Crystal; Symmetry; System; Functional; Remark; Result
c-silicon; -; Ir on a lattice site, lowest-energy configuration for each charge state; HSE; -; "ΔEf (q = 0) at a hydrostatic volume change ΔV/V0 = -1.5% -27 meV; ΔEf (q = 0) at a hydrostatic volume change ΔV/V0 = +1.5% 27 meV; formation energy shift for q = 0 under -2% in-plane biaxial strain on (001), energetically preferred orientation -170 meV; formation energy shift for q = 0 under +2% in-plane biaxial strain on (001), energetically preferred orientation -44 meV; ΔE_form (-1% strain, uniaxial stress ∥ [110], q = 0, most stable orientation) -41 meV"
4H-silicon carbide; -; Mo on the Si site, lowest-energy configuration for each charge state; HSE; not checked against measurements; "change in defect formation energy at -1.5% volumetric strain under hydrostatic deformation, charge state +1, Fermi level at the VBM 128 meV; change in defect formation energy at +1.5% volumetric strain under hydrostatic deformation, charge state +1, Fermi level at the VBM -124 meV; change in defect formation energy at -2% biaxial strain in the (001) plane for charge state +1, with the Fermi level at the VBM 450 meV; change in defect formation energy at +2% biaxial strain in the (001) plane for charge state +1, with the Fermi level at the VBM -293 meV; strain-induced shift in formation energy for the lowest-energy defect orientation, uniaxial stress along [100], -1% strain, q = +1, EF = E_VBM 124 meV; strain-induced shift in formation energy for the lowest-energy defect orientation, uniaxial stress along [100], +1% strain, q = +1, EF = E_VBM -51 meV"
β-gallium oxide; C2/m; Zn on the Ga site, lowest-energy configuration for each charge state; HSE; "the supercell may bias an open shell's anisotropy; not checked against measurements"; "ΔEf (q = 0) at a hydrostatic volume change ΔV/V0 = -1.5% 62 meV; ΔEf (q = 0) at a hydrostatic volume change ΔV/V0 = +1.5% -64 meV; formation enthalpy change of the defect in charge state 0 with -2% equibiaxial strain in the (001) plane 108 meV; change in defect formation energy at -1% strain under uniaxial stress along [100], charge state 0 6 meV; change in defect formation energy at +1% strain under uniaxial stress along [100], charge state 0 -5 meV"
hafnium oxide; Pca21; Ti-O pair (Ti_Hf–O_i), lowest-energy configuration for each charge state; HSE; not checked against measurements; "ΔEf (q = 0) at a hydrostatic volume change ΔV/V0 = -1.5% 79 meV; ΔEf (q = 0) at a hydrostatic volume change ΔV/V0 = +1.5% -89 meV; formation enthalpy change of the defect in charge state 0 with -2% equibiaxial strain in the (001) plane -19 meV; formation enthalpy change of the defect in charge state 0 with +2% equibiaxial strain in the (001) plane -75 meV; change in defect formation energy at -1% strain under uniaxial stress along [100], charge state 0 33 meV; change in defect formation energy at +1% strain under uniaxial stress along [100], charge state 0 -44 meV"